Calculated properties

Compound, Space group, Case, Functional, Result
HfMo2Se5Te, Cm, -, r2SCAN+SOC, average DOS within approximately ±0.2 eV of the Fermi level 0.215 states/eV per atom
Hf2MoN3, Immm, -, HLE17, average DOS within approximately ±0.2 eV of the Fermi level 0.406 states/eV per atom
Nb2GaC (niobium gallium carbide), R3m, -, HISS, average DOS within approximately ±0.2 eV of the Fermi level 0.313 states/eV per atom; mean Fermi velocity ⟨v_F⟩ 6.080 10⁵ m/s
SrBaCu2As2, P-3m1, -, WC, average DOS within approximately ±0.2 eV of the Fermi level 0.115 states/eV per atom
β-magnesium silver antimonide, P4/nmm, -, r2SCAN-L, average DOS within approximately ±0.2 eV of the Fermi level 0.120 states/eV per atom
CsVAs2, Fd-3m, -, DFT-PBEsol, average DOS within approximately ±0.2 eV of the Fermi level 0.566 states/eV per atom; polycrystalline shear modulus in the Voigt-Reuss-Hill approximation 1.31 GPa; E_Hill 3.88 GPa; elastic stiffness c11 42.08 GPa; elastic stiffness c12 41.66 GPa; elastic stiffness c44 3.42 GPa
BaCaHg2Al2, P-3m1, -, SCAN, average DOS within approximately ±0.2 eV of the Fermi level 0.357 states/eV per atom
BaAgZnIn, R3m, -, r2SCAN+rVV10, average DOS within approximately ±0.2 eV of the Fermi level 0.718 states/eV per atom; mean Fermi velocity ⟨v_F⟩ 4.066 10⁵ m/s
Y2BiO2, I4/mmm, (100) in-plane biaxial strain of +2.4%, DFT (LDA), average DOS within approximately ±0.2 eV of the Fermi level 0.121 states/eV per atom; average of the two in-plane principal stresses (tension taken as positive) 2.734 GPa
Ag2MnPbS4, I-42m, -, r2SCAN-L, average DOS within approximately ±0.2 eV of the Fermi level 0.418 states/eV per atom; spin polarization around the Fermi energy 84.90 %; highest spin moment of any atom 3.480 Bohr magnetons
HfTa2, P-6m2, -, SCAN, average DOS within approximately ±0.2 eV of the Fermi level 1.054 states/eV per atom; mean Fermi velocity ⟨v_F⟩ 3.861 10⁵ m/s
Ca3Ag2Cu, Cmmm, -, WC, average DOS within approximately ±0.2 eV of the Fermi level 0.739 states/eV per atom